Calculated properties

With transition-state theory on rev-vdW-DF2//r²SCAN+rVV10, we obtain for the reaction O-Ti(C5H5)(NMe2)2* + NH3 → O-Ti(C5H5)(NH2)(NMe2)* + HNMe2 (co-reactant's ligand exchange; following O-H* + TiCp(NMe2)3 → O-Ti(C5H5)(NMe2)2* + HNMe2; the grafted Ti is bonded to one O of the surface) on (101) face of α-cristobalite (SiO₂) bearing 4.9 single silanols (≡Si–OH) per square nanometre (in-plane supercell area of 1.63 nm²) (remark: r2SCAN+rVV10 missed its lab check on barriers; a higher saddle may lie on the way) a log10 of the rate constant of crossing the barrier in s⁻¹ (from the adsorbed state, 300 °C) of 3.4 and a log10 of the rate constant of crossing the barrier in s⁻¹ (from the adsorbed state, 400 °C) of 4.6.